DFT results

| crystal | system | theory | remark | result |
|---|---|---|---|---|
| 8-formula-unit BaTiO3 perovskite supercell with 2 La substituted for Ba and 2 Sc for Ti | one quasi-random cell, stress-free, space group Cm, pseudocubic axes a ≤ b ≤ c | PBEsol on r2SCAN+rVV10 geometries | not checked against measurements | mean Z*aa(La) 4.19 e; mean La BEC along b 4.19 e; mean La Born charge Z* parallel to the c axis 4.39 e; mean Z*aa(Ba) 2.83 e; mean Ba BEC along b 2.83 e; mean Ba Born charge Z* parallel to the c axis 2.80 e |
| BaTiO3 (perovskite, 8 f.u.) with 1 La-for-Ba and 1 Na-for-Ba substitutions | lowest arrangement found, stress-free, space group Cm, pseudocubic axes a ≤ b ≤ c | PBEsol on r2SCAN+rVV10 geometries | not checked against measurements | mean Z*aa(La) 4.16 e; mean La BEC along b 4.24 e; mean La Born charge Z* parallel to the c axis 4.24 e; mean Z*aa(Ti) 6.63 e; mean Ti BEC along b 6.37 e; mean Ti Born charge Z* parallel to the c axis 6.37 e |